First-principles data

* MoSeTe (Pnma, no. 62), 2D slab, 3 layers: r2SCAN+D3(BJ)-ATM ionization potential 5.05 eV